Relaxed structures from a DFT study of these cases:
- an As vacancy with added 2 H near the interface of Al2O3 on As-terminated In0.5Ga0.5As(001)
- an As vacancy near the interface of Al2O3 on As-terminated In0.5Ga0.5As(001)

They can include metastable forms and reference structures, such as a clean host or a free molecule. Learned potentials proposed many of the starting structures, and made any amorphous part.

A periodic cell (Al58As55Ga24H6In24O81, charge +2, net moment 1 μB), relaxed in r2SCAN:
248
Lattice="11.849 0 0 0 11.7451 0 -0.5169 -0.4714 31.2563" pbc="T T T"
As 7.91 2.075 0.238
As 4.115 4.741 0.235
As 0.884 0.758 0.262
As 8.126 7.753 0.28
As 10.659 4.936 0.43
H 5.209 5.789 0.379
As 0.678 6.598 0.49
As 9.576 9.743 0.64
As 3.952 9.956 0.663
In 11.791 2.836 1.564
In 5.735 3.026 1.692
In 5.963 8.693 1.698
Ga 8.517 0.065 1.756
Ga 2.6 11.713 1.761
Ga 2.584 5.758 1.892
Ga 9.021 6.011 1.911
In 11.663 8.687 1.896
As 4.128 1.453 3.099
As 10.07 1.478 3.106
As 7.39 4.503 3.121
As 4.11 7.312 3.131
As 1.395 4.195 3.317
As 1.397 10.2 3.303
As 7.3 10.275 3.29
As 10.142 7.379 3.553
Ga 8.693 2.925 4.598
In 5.66 0.011 4.69
In 11.595 -0.006 4.664
Ga 2.846 2.867 4.729
In 5.722 5.858 4.659
Ga 2.807 8.758 4.715
In 11.722 5.736 4.808
Ga 8.69 8.864 4.828
As 1.415 1.417 6.139
As 7.325 1.473 6.1
As 10.016 4.328 6.179
As 4.174 4.37 6.165
As 1.456 7.292 6.182
As 7.277 7.346 6.169
As 4.125 10.256 6.177
As 10.07 10.31 6.232
Ga 2.753 -0.027 7.632
Ga 8.677 0.033 7.625
In 5.766 2.911 7.641
In 11.668 2.89 7.632
Ga 2.8 5.837 7.632
Ga 8.661 5.861 7.606
In 11.68 8.776 7.636
In 5.724 8.81 7.681
As 4.137 1.445 9.088
As 10.045 1.455 9.101
As 1.404 4.402 9.085
As 7.318 4.417 9.105
As 4.127 7.302 9.104
As 10.03 7.328 9.075
As 1.403 10.271 9.101
As 7.338 10.306 9.107
Ga 2.78 2.939 10.534
Ga 8.694 2.947 10.535
In 11.61 5.848 10.547
Ga 2.764 8.786 10.531
In 5.741 0.007 10.594
In 11.64 -0.017 10.564
In 5.697 5.846 10.599
Ga 8.695 8.823 10.568
As 1.38 1.507 11.983
As 7.319 1.548 12.038
As 10.056 4.345 12.035
As 7.304 7.346 12.012
As 1.333 7.375 11.978
As 4.17 10.195 11.993
As 4.114 4.361 12.078
As 10.073 10.284 12.072
Ga 2.808 0.009 13.295
Ga 8.649 5.831 13.409
Ga 2.661 5.884 13.395
Ga 8.714 0.099 13.454
In 5.743 2.944 13.629
In -0.155 2.952 13.558
In -0.19 8.801 13.572
In 5.759 8.786 13.576
As 4.061 1.355 14.88
As 4.005 7.275 14.884
As 9.953 7.256 14.899
As 1.519 10.398 14.891
As 7.395 10.401 14.903
As 1.361 4.521 14.995
As 10.076 1.527 15.083
As 7.325 4.53 15.055
Ga 2.685 2.867 16.266
Ga 2.88 8.918 16.342
Ga 8.731 8.868 16.323
In 11.465 11.429 16.339
In 5.611 -0.107 16.411
Ga 8.665 3.052 16.525
In 5.479 5.83 16.498
In 11.494 5.872 16.5
H 1.578 2.117 17.119
As 0.767 8.043 17.516
As 6.587 8.021 17.524
As 4.549 3.643 17.62
H 8.42 0.407 17.729
As 7.305 1.438 17.782
As 4.718 9.644 17.916
As 10.661 9.541 17.957
As 10.024 4.499 18.25
H 1.843 0.075 18.654
H 1.084 7.793 18.975
Al 3.009 3.9 19.36
O 1.397 4.588 19.738
O 9.561 11.432 19.735
O 0.001 1.821 19.837
Al -0.138 3.62 19.841
O 6.874 5.847 19.808
Al 6.904 7.78 19.924
Al 1.573 0.848 20.013
Al 8.633 5.658 19.976
Al 7.414 1.7 20.23
O 6.922 9.536 20.238
O 4.462 0.236 20.341
O 2.75 2.319 20.264
O 8.774 7.431 20.39
Al 10.387 0.979 20.472
O 9.111 2.268 20.502
O 3.797 5.071 20.549
Al 8.297 10.612 20.537
Al 5.59 10.728 20.638
O 5.988 2.704 20.703
Al 4.397 1.849 20.774
Al 5.448 5.672 20.844
O 7.084 0.105 20.944
Al 2.108 5.755 21.027
O 5.418 7.437 21.075
O 1.119 -0.141 21.374
O 2.604 7.432 21.414
O 11.161 3.72 21.576
O 8.742 4.894 21.6
O 0.346 6.31 21.591
Al 9.827 8.179 21.672
O -0.324 8.82 21.847
O 9.114 9.807 21.883
Al 9.304 3.242 22.001
Al 4.111 8.23 22.024
O 4.701 9.945 22.037
O 10.468 0.688 22.263
Al 6.089 3.258 22.444
O 6.209 5.054 22.377
Al 1.053 7.768 22.396
Al 0.633 10.328 22.396
O 4.266 2.606 22.467
O 1.952 4.716 22.514
O 7.728 2.487 22.601
Al 0.139 4.909 22.613
Al 7.888 5.823 22.913
Al 2.688 3.234 22.974
O 9.249 7.094 22.988
O 1.907 9.312 23.053
Al 9.705 10.793 23.215
Al 11.385 1.788 23.325
O 1.213 2.393 23.389
Al 4.741 10.901 23.586
O 5.837 0.693 23.715
O 10.051 2.931 23.663
O 4.067 7.64 23.736
O 11.37 10.654 23.826
O 8.43 -0.043 23.997
Al 7.43 1.411 23.981
O 1.197 7.219 24.105
O 3.495 0.441 24.158
O 7.052 6.992 24.219
O 6.037 3.09 24.29
O 11.406 5.089 24.309
O 8.261 4.775 24.377
O 6.092 9.96 24.388
Al 4.602 1.85 24.477
O 9.015 9.373 24.538
Al 8.767 7.65 24.621
Al 2.543 8.484 24.588
O 3.219 3.249 24.706
Al 5.369 7.126 24.796
Al 9.91 4.226 24.887
O 3.722 9.889 24.877
O -0.113 1.318 25.024
Al 7.681 10.388 24.97
Al 6.634 4.549 25.106
Al 1.429 2.295 25.284
O 5.089 5.425 25.297
Al 0.771 6.001 25.328
Al -0.189 -0.378 25.408
Al 2.972 -0.381 25.701
O 7.857 1.603 25.781
Al 3.592 4.572 25.874
O 2.428 5.821 25.964
O 9.525 6.888 25.957
Al 5.284 9.788 26.006
O 1.3 10.667 25.969
O 2.408 1.223 26.317
O 4.907 1.881 26.288
O 0.912 3.61 26.284
O 5.305 8.028 26.334
O 9.818 3.385 26.435
O 2.19 8.361 26.364
O 10.258 -0.057 26.489
Al 9.492 1.588 26.577
O 7.07 10.214 26.61
Al 6.527 2.244 26.766
O 6.776 4.009 26.755
O 0.251 6.625 26.916
O 4.368 11.032 26.909
Al 10.544 7.467 27.238
O 11.103 9.165 27.284
Al 1.089 9.476 27.373
O 3.479 3.781 27.49
Al 2.091 6.889 27.5
Al 3.457 1.964 27.562
Al 1.045 3.59 28.019
Al 10.568 10.738 28.001
Al 5.17 7.537 28.058
Al 9.645 3.636 28.273
O 3.793 6.447 28.261
Al 7.637 9.956 28.274
O 6.858 1.936 28.429
O 9.337 1.858 28.353
Al 6.715 4.758 28.356
O 6.548 6.496 28.449
O 8.339 8.398 28.378
O 0.4 11.05 28.419
O 1.805 2.065 28.643
O 11.291 4.031 28.714
O 1.63 5.222 28.728
O 1.721 8.357 28.721
O 9.002 11.044 28.743
Al 4.707 11.155 28.67
O 8.422 4.829 28.77
O 10.28 6.69 28.834
O 4.649 9.061 28.815
O 4.403 1.263 28.932
Al 3.578 4.819 29.005
O 6.495 11.098 29.044
Al 8.389 6.788 29.081
Al 7.972 0.745 29.212
O 5.387 4.015 29.238
O 2.91 10.961 29.184
Al 1.493 0.397 29.362
Al -0.16 5.665 29.373
Al 3.012 9.205 29.58
Al 5.639 2.276 29.704
H 9.48 9.447 30.464

A periodic cell (Al58As55Ga24H6In24O81, charge +2, net moment 1 μB), relaxed in r2SCAN:
248
Lattice="11.849 0 0 0 11.7451 0 -0.5169 -0.4714 31.2563" pbc="T T T"
As 7.96 2.1 0.196
As 4.141 4.747 0.238
As 0.871 0.714 0.28
As 8.139 7.771 0.281
H 5.23 5.794 0.419
As 10.621 4.896 0.456
As 0.645 6.557 0.511
As 9.595 9.757 0.63
As 3.931 9.919 0.688
In 11.783 2.804 1.573
Ga 8.532 0.06 1.746
In 5.755 2.988 1.663
In 5.962 8.677 1.705
Ga 2.589 11.684 1.784
Ga 2.578 5.732 1.887
Ga 9.017 5.989 1.929
In 11.665 8.661 1.891
As 4.138 1.426 3.089
As 10.07 1.449 3.121
As 7.382 4.468 3.122
As 4.113 7.275 3.135
As 1.401 4.16 3.316
As 1.394 10.158 3.318
As 7.311 10.258 3.284
As 10.138 7.367 3.558
Ga 8.685 2.889 4.602
In 11.586 -0.055 4.67
In 5.658 -0.026 4.683
Ga 2.849 2.825 4.724
In 5.711 5.807 4.66
Ga 2.807 8.709 4.718
In 11.716 5.702 4.792
Ga 8.682 8.831 4.835
As 1.422 1.361 6.133
As 7.326 1.423 6.103
As 4.176 4.312 6.172
As 10.021 4.286 6.172
As 1.457 7.237 6.182
As 7.277 7.292 6.164
As 4.132 10.205 6.17
As 10.07 10.259 6.244
Ga 2.755 -0.094 7.626
Ga 8.675 -0.022 7.628
In 5.764 2.847 7.647
In 11.669 2.833 7.615
Ga 2.796 5.773 7.63
Ga 8.663 5.805 7.602
In 11.68 8.714 7.638
In 5.721 8.75 7.674
As 4.143 1.362 9.088
As 10.056 1.394 9.094
As 1.406 4.328 9.08
As 7.326 4.351 9.102
As 4.132 7.232 9.097
As 10.036 7.258 9.079
As 1.414 10.197 9.104
As 7.342 10.233 9.101
Ga 2.776 2.849 10.519
Ga 8.701 2.875 10.527
In 11.615 5.768 10.545
Ga 2.771 8.7 10.533
In 5.744 -0.083 10.596
In 11.649 -0.085 10.554
In 5.701 5.775 10.591
Ga 8.695 8.749 10.564
As 1.387 1.426 11.99
As 7.334 1.459 12.023
As 4.122 4.261 12.049
As 10.064 4.26 12.035
As 1.354 7.272 11.983
As 7.304 7.269 12.013
As 4.184 10.095 12.003
As 10.078 10.211 12.052
Ga 2.819 -0.086 13.288
Ga 8.726 0.015 13.45
Ga 2.673 5.749 13.387
Ga 8.655 5.75 13.397
In -0.187 8.719 13.534
In 5.741 2.841 13.594
In -0.166 2.856 13.568
In 5.762 8.683 13.605
As 4.109 1.232 14.872
As 4.026 7.099 14.889
As 9.969 7.176 14.865
As 1.525 10.29 14.856
As 7.415 10.319 14.9
As 1.376 4.399 15.013
As 7.358 4.377 15.031
As 10.074 1.427 15.101
Ga 2.632 2.641 16.225
Ga 2.896 8.797 16.274
Ga 8.763 8.784 16.297
In 11.5 11.34 16.331
In 5.675 -0.188 16.46
In 5.603 5.706 16.481
In 11.497 5.796 16.474
Ga 8.665 2.933 16.57
H 1.515 1.837 17.001
As 6.608 7.943 17.49
As 0.782 7.956 17.488
As 4.411 3.527 17.666
As 4.688 9.511 17.834
H 8.382 0.359 17.901
As 7.29 1.409 17.918
As 10.681 9.453 17.941
As 9.98 4.493 18.218
H 1.821 0.052 18.801
H 1.108 7.698 18.944
Al 2.953 3.966 19.449
Al 4.607 1.913 19.696
O 9.607 11.423 19.703
O 4.696 0.234 19.833
O 6.817 5.915 19.815
O 0.022 1.887 19.885
Al -0.2 3.688 19.861
O 1.366 4.609 19.856
Al 8.582 5.699 19.937
Al 6.88 7.838 19.912
Al 1.599 0.931 20.105
O 2.878 2.3 20.179
O 6.915 9.609 20.152
Al 10.398 0.996 20.431
O 8.754 7.469 20.364
Al 7.434 1.772 20.538
O 9.156 2.287 20.495
O 3.79 5.194 20.493
Al 8.319 10.638 20.505
Al 5.644 10.822 20.64
O 5.903 2.73 20.663
Al 5.419 5.77 20.885
O 7.135 0.108 21.062
Al 2.139 5.851 21.102
O 5.415 7.541 21.12
O 2.577 7.553 21.391
O 1.135 -0.016 21.504
O 11.019 3.904 21.509
O 8.647 4.905 21.531
O 0.405 6.26 21.725
Al 9.79 8.201 21.677
O -0.341 8.827 21.836
O 9.099 9.834 21.867
Al 9.327 3.313 21.975
Al 4.064 8.356 22.022
O 4.652 10.106 21.993
O 10.474 0.662 22.217
O 7.662 2.464 22.438
Al 5.957 3.271 22.419
O 6.167 5.078 22.386
Al 1.025 7.788 22.43
Al 0.617 10.357 22.392
Al 0.328 4.712 22.66
O 2.216 4.955 22.655
O 4.283 2.749 22.767
O 1.003 2.869 22.866
Al 7.878 5.791 22.879
Al 2.688 3.344 23.017
O 9.111 7.137 22.973
O 1.915 9.375 23.037
Al -0.356 1.803 23.157
Al 9.695 10.873 23.162
O 10.084 2.858 23.637
Al 4.725 10.981 23.602
O 4.029 7.713 23.725
O 5.842 0.725 23.757
O 11.329 10.634 23.812
O 8.42 0.012 23.977
Al 7.424 1.503 23.976
O 3.48 0.506 24.24
O 1.122 7.386 24.18
O 6.202 3.114 24.326
O 8.349 4.74 24.29
O -0.368 5.06 24.345
O 6.072 9.963 24.33
Al 4.606 1.914 24.441
O 6.982 6.779 24.384
O 8.952 9.361 24.516
Al 8.717 7.641 24.648
Al 2.51 8.583 24.607
O 0.374 1.252 24.68
O 2.93 3.214 24.828
Al 9.97 4.199 24.847
Al 5.251 7.087 24.811
O 3.733 9.938 24.884
Al 7.654 10.422 24.896
Al 6.661 4.717 25.039
Al -0.065 -0.322 25.3
O 4.951 5.374 25.253
Al 0.666 6.163 25.352
Al 1.526 2.265 25.564
Al 3.025 -0.358 25.769
O 7.877 1.643 25.785
Al 3.482 4.576 25.905
O 1.349 10.651 25.939
O 2.28 5.788 26.012
O 9.553 6.936 25.959
Al 5.305 9.788 25.974
O 4.882 2.019 26.273
O 5.271 8.031 26.323
O 10.474 0.198 26.412
O 9.811 3.454 26.44
O 2.237 8.375 26.395
O 0.749 3.411 26.527
O 7.081 10.2 26.549
O 2.448 1.147 26.556
Al 9.472 1.686 26.605
Al 6.531 2.391 26.678
O 6.802 4.161 26.706
O 4.443 11.038 26.92
O 0.199 6.742 26.988
Al 10.45 7.607 27.3
O 11.108 9.284 27.251
Al 1.104 9.5 27.371
O 3.44 3.815 27.537
Al 2.061 6.912 27.527
Al 3.518 2.008 27.668
Al 10.665 10.898 27.914
Al 5.15 7.579 28.058
Al 1.027 3.581 28.209
Al 7.724 9.979 28.182
O 6.882 2.005 28.342
Al 9.655 3.713 28.29
Al 6.726 4.852 28.324
O 3.785 6.477 28.257
O 8.47 8.42 28.28
O 9.358 1.932 28.377
O 0.483 11.113 28.408
O 6.558 6.59 28.462
O 9.055 11.128 28.577
O 1.722 8.406 28.744
Al 4.775 11.16 28.679
O 1.883 2.121 28.836
O 11.27 4.101 28.827
O 8.425 4.908 28.769
O 1.624 5.275 28.777
O 4.67 9.096 28.838
O 10.281 6.766 28.891
O 4.494 1.276 28.969
Al 3.586 4.864 29.029
O 6.581 11.106 28.998
Al 7.979 0.786 29.136
Al 8.405 6.843 29.102
O 5.417 4.072 29.21
O 2.98 11.001 29.232
Al 1.556 0.418 29.419
Al -0.145 5.765 29.364
Al 3.028 9.241 29.595
Al 5.724 2.339 29.673
H 9.486 9.484 30.45

A periodic cell (Al58As55Ga24H6In24O81, charge +2, net moment 1 μB), relaxed in r2SCAN:
248
Lattice="11.849 0 0 0 11.7451 0 -0.5169 -0.4714 31.2563" pbc="T T T"
As 7.951 2.151 0.188
As 4.141 4.757 0.226
As 0.849 0.71 0.265
As 8.089 7.805 0.279
H 5.254 5.779 0.401
As 10.623 4.897 0.481
As 0.659 6.557 0.606
As 3.416 9.346 0.646
As 9.589 9.759 0.642
In 11.784 2.783 1.584
In 5.751 8.772 1.583
Ga 2.609 11.469 1.63
In 5.72 2.943 1.688
Ga 8.517 0.052 1.761
Ga 8.972 5.984 1.913
In 11.657 8.67 1.946
Ga 2.631 5.75 1.951
As 4.084 1.318 3.012
As 10.065 1.425 3.132
As 7.365 4.434 3.13
As 4.184 7.224 3.221
As 7.242 10.211 3.218
As 1.415 4.131 3.313
As 1.384 10.16 3.356
As 10.105 7.329 3.556
Ga 8.671 2.856 4.604
In 5.638 -0.055 4.652
Ga 2.84 2.738 4.689
In 5.705 5.732 4.717
Ga 2.798 8.658 4.714
In 11.566 11.653 4.695
In 11.71 5.665 4.781
Ga 8.625 8.786 4.801
As 1.413 1.317 6.145
As 7.312 1.374 6.1
As 4.162 4.212 6.182
As 10.019 4.249 6.173
As 1.446 7.193 6.19
As 7.278 7.239 6.185
As 4.124 10.172 6.167
As 10.029 10.202 6.228
Ga 8.658 -0.077 7.62
In 11.668 2.796 7.613
Ga 2.795 5.71 7.614
Ga 8.673 5.765 7.614
In 11.66 8.67 7.628
Ga 2.75 11.607 7.632
In 5.76 2.784 7.663
In 5.709 8.708 7.659
As 4.139 1.308 9.114
As 10.058 1.335 9.082
As 1.417 4.274 9.083
As 7.331 4.299 9.11
As 4.138 7.175 9.09
As 10.045 7.208 9.102
As 1.408 10.14 9.11
As 7.333 10.174 9.102
Ga 2.784 2.811 10.536
Ga 8.715 2.815 10.516
In 11.645 5.717 10.543
Ga 2.786 8.644 10.529
In 5.741 -0.149 10.596
In 11.642 -0.139 10.556
In 5.712 5.733 10.595
Ga 8.682 8.691 10.564
As 1.403 1.364 11.993
As 7.333 1.4 12.01
As 10.098 4.193 12.023
As 1.396 7.202 11.991
As 7.309 7.214 12.048
As 4.2 10.032 12.025
As 4.128 4.239 12.08
As 10.049 10.163 12.052
Ga 2.838 -0.134 13.296
Ga 8.695 5.674 13.379
Ga 8.663 -0.064 13.457
Ga 2.727 5.741 13.462
In -0.185 8.654 13.465
In -0.134 2.797 13.564
In 5.742 2.784 13.573
In 5.773 8.638 13.654
As 10.04 7.091 14.836
As 1.503 10.211 14.804
As 4.168 1.148 14.899
As 7.404 4.281 15.001
As 4.086 7.065 15.019
As 7.464 10.214 14.995
As 10.082 1.346 15.072
As 1.427 4.287 15.061
In 11.447 11.199 16.241
Ga 2.718 2.549 16.306
Ga 2.839 8.773 16.292
In 11.538 5.705 16.44
Ga 8.845 8.582 16.374
Ga 8.679 2.817 16.519
In 5.863 5.753 16.528
In 5.658 11.398 16.52
As 6.737 7.99 17.449
As 0.79 7.861 17.487
As 4.557 3.574 17.665
H 8.407 0.256 17.972
As 7.341 1.335 17.972
As 10.742 9.37 17.955
As 4.048 9.958 18.064
H 2.934 11.021 18.128
As 10.014 4.433 18.228
H 1.173 7.61 18.934
Al 3.067 4.097 19.383
Al 4.765 2.004 19.653
O 0.213 1.94 19.842
Al -0.111 3.757 19.826
O 1.44 4.698 19.796
O 6.871 5.897 19.834
Al 6.934 7.856 19.825
O 9.713 11.346 19.83
Al 8.632 5.699 19.858
O 4.687 0.351 20.039
O 3.051 2.463 20.178
O 6.945 9.63 20.161
Al 10.603 0.946 20.343
O 8.8 7.451 20.359
Al 7.561 1.752 20.555
O 9.354 2.173 20.625
O 3.812 5.271 20.57
Al 8.359 10.627 20.589
Al 5.681 10.852 20.646
Al 1.705 1.481 20.746
O 6.053 2.764 20.688
H 2.426 10.951 20.844
Al 5.485 5.788 20.889
O 1.618 -0.3 21.052
O 7.192 0.114 21.108
Al 2.127 5.927 21.062
O 5.476 7.552 21.106
O 2.59 7.634 21.41
O 8.815 4.893 21.485
O 11.243 3.848 21.607
O 0.338 6.494 21.569
Al 9.793 8.179 21.64
O 11.437 8.986 21.771
O 11.282 0.522 21.979
Al 9.428 3.303 22.004
Al 4.153 8.356 21.993
O 9.021 9.755 21.982
O 4.657 10.122 21.995
Al 1.015 8.012 22.329
Al 0.392 10.59 22.319
O 1.481 2.228 22.369
Al 6.066 3.283 22.43
O 6.279 5.092 22.374
O 7.785 2.461 22.469
O 1.951 4.87 22.557
Al 0.165 5.117 22.615
O 4.36 2.884 22.802
Al 7.972 5.75 22.806
Al -0.154 1.895 23.043
Al 2.717 3.359 22.95
O 9.118 7.149 23.008
O 1.734 9.592 23.017
Al 9.524 10.408 23.513
O 10.228 2.812 23.61
Al 4.726 11.014 23.603
O 5.885 0.749 23.719
O 4.01 7.765 23.693
O 11.199 10.671 23.893
O 8.425 -0.079 24.04
Al 7.481 1.474 23.988
O 1.102 7.427 24.033
O 3.523 0.574 24.212
O 8.424 4.74 24.236
O 6.294 3.132 24.311
O 11.443 5.154 24.314
Al 4.68 1.951 24.413
O 6.015 9.993 24.384
O 6.945 6.711 24.461
Al 2.43 8.7 24.538
O 0.446 1.361 24.612
Al 8.629 7.517 24.726
O 8.792 9.269 24.674
O 2.762 3.32 24.751
Al 5.175 7.078 24.817
O 3.674 9.999 24.846
Al 10.006 4.182 24.869
Al 6.673 4.779 25
Al 7.538 10.444 25.043
O 4.895 5.351 25.182
Al -0.081 -0.187 25.292
Al 0.655 6.299 25.322
Al 1.511 2.345 25.625
Al 3.008 -0.276 25.743
O 7.871 1.639 25.793
Al 3.417 4.616 25.877
O 1.327 10.756 25.897
O 2.245 5.86 25.968
O 9.524 6.899 26.02
Al 5.194 9.784 26.013
O 4.864 2.139 26.221
O 5.175 8.028 26.306
O 2.143 8.432 26.289
O 10.487 0.295 26.421
O 2.458 1.224 26.541
O 0.664 3.462 26.546
O 9.783 3.478 26.454
O 6.969 10.155 26.646
Al 9.442 1.727 26.664
Al 6.524 2.466 26.662
O 6.818 4.235 26.668
O 0.163 6.845 26.924
O 4.402 11.111 26.894
O 11.065 9.347 27.223
Al 10.411 7.655 27.347
Al 1.067 9.572 27.322
O 3.364 3.874 27.512
Al 2.004 6.988 27.514
Al 3.481 2.076 27.702
Al 10.651 10.951 27.923
Al 5.107 7.621 28.067
Al 0.996 3.644 28.227
O 3.737 6.527 28.228
O 6.865 2.05 28.315
Al 9.631 3.756 28.348
Al 6.71 4.932 28.294
O 8.522 8.444 28.284
Al 7.699 9.984 28.256
O 9.338 1.979 28.417
O 6.536 6.664 28.438
O 0.482 11.168 28.367
O 9.018 11.178 28.534
O 1.722 8.495 28.648
Al 4.753 11.214 28.675
O 1.863 2.168 28.823
O 8.4 4.963 28.773
O 1.569 5.345 28.772
O 4.65 9.174 28.774
O 4.498 1.341 28.944
O 11.249 4.126 28.865
O 10.305 6.79 28.931
Al 3.55 4.926 29.027
O 6.559 11.147 29.031
O 5.389 4.13 29.14
Al 7.938 0.824 29.16
Al 8.419 6.881 29.168
O 2.98 11.072 29.233
Al 1.537 0.454 29.436
Al -0.178 5.765 29.502
Al 3.005 9.305 29.602
Al 5.718 2.412 29.673
H 9.526 9.489 30.472
